DFT results

HSE12 gives MgSc2Fe [P4/mmm] (+2% biaxial strain in the (001) plane) (remark: doubtful) a total energy per atom referenced to zero strain of 7.860 meV atom⁻¹. r2SCAN+rVV10 predicts that MnNbSe<sub>3</sub> [P2<sub>1</sub>/m, No. 11] (using the MnVSe<sub>3</sub> cell parameters) has a DOS near E<sub>F</sub> (about ±0.2 eV) of 0.478 states/eV per atom and a largest atomic spin magnetic moment of 3.889 Bohr magnetons.